Computed values

WRuIr₂Pt (P4/nmm) | r2SCAN | formation energy -0.14 eV/atom
zinc-blende LiI (F-43m), type: rock salt | the RPA on a second structure type (on r²SCAN's orbitals) | relative energy of the rock-salt form by the RPA 12 meV per atom | absolute RPA energy difference from the rock-salt form 12 meV per atom
NiCr₂ZrO₆ (P1̄) | r²SCAN+U | density 5.39 g/cm³ | energy above competing phases 46 meV/atom
NiMnAl₂O₆ (R3) | r²SCAN+U | largest atomic moment 2.67 μB | magnetisation 0.13 T | lead of parallel spins over the best other order -4 meV per magnetic atom
Cs₂CoN (I4/mcm) | r2SCAN | density 3.89 g/cm³ | energy above competing phases 123 meV/atom | cohesive energy 2.68 eV/atom | states at Fermi level 0.29 per eV per atom
Ag₄ZnS₃ (P1) | r²SCAN+rVV10 | formation energy -0.27 eV/atom
Li2V3O5 (P41) | r²SCAN+U | bulk modulus 155 GPa
Pt₂NiIn (P4/mmm) | r2SCAN | lowest optical vibration at Γ 94 cm⁻¹ | highest vibration at Γ, without the longitudinal shift 201 cm⁻¹
ZnMn2SiS5 (I4/mmm) | r²SCAN+rVV10 | formation energy -0.71 eV/atom
Mg₅Te₄S (P2₁) | r²SCAN+rVV10 | density 3.58 g/cm³ | energy above competing phases 24 meV/atom | cohesive energy 3.35 eV/atom
K₂Hg₂O₂(O₂) (Cmmm) | r2SCAN | volume 17.9 Å³/atom
paramelaconite (Cu₄O₃) | r²SCAN+U | gain of a spin spiral over the lowest collinear order 0.0 meV per magnetic atom | twist of the spin spiral 0 ° per nm | angle from collinear of the spiral's nearest spins that turn 0.00 °
SrFeSi₂O₆ (C222₁) | r²SCAN+U | volume 14.1 Å³/atom
SnGe₅Si (P1̄) | r2SCAN | net magnetic moment 0.00 μB/atom
Mn4AlSnGe (P6/mmm) | r2SCAN | volume 15.1 Å³/atom
Sr₇Sc₆TiO₁₈ (R3̄) | r2SCAN | volume 14.2 Å³/atom
BaSr₃Ag₄Bi₄(111) (C2/m) | r²SCAN+rVV10 | surface energy 0.70 J/m2
ZrV₁₀O₁₆ (C222) | r²SCAN+U | formation energy -2.51 eV/atom
Sc₂B (Pmmm) | r2SCAN | formation energy -0.36 eV/atom
BeSi2Sb2 (Pmma) | r²SCAN+rVV10 | net magnetic moment 0.00 μB/atom
CuNiCoFeO4 (P21/m) | r²SCAN+U | net magnetic moment 0.25 μB/atom
BaHg₂(AsO₄)₂(011) (P1̄) | r2SCAN | surface energy 0.35 J/m2
SrCo2GeO6 (P63/m) | r²SCAN+U | calculated band gap 3.38 eV
Li₂Mn₄GaGe (P4/mmm) | r2SCAN | volume 14.2 Å³/atom